DFT results

Within r2SCAN meta-GGA, an In atom (bonded to 5 O; 3.33 Å from the defect) at interstitial H (charge -1; as a hydroxyl; nearest metals In at 2.6 Å, In at 2.7 Å, In at 2.9 Å, Ga at 3.1 Å and In at 3.3 Å) in low-density a-InGaZnO4 (ρ = 5.53 g/cm³) (remark: not checked against measurements; a learned potential made the glass; metals trap two of the electrons, and in HSE06 such forms are almost never as stable as charge +1; without the cell's charged background, about 0.2 eV higher per unit of positive charge; with the core hole its sign may differ) is found to have an initial-state ΔBE(In 1s) vs. the In mean in the defect-free film of -0.22 eV and an initial-state chemical shift of the In 1s XPS binding energy from the same atom's defect-free value of 0.04 eV.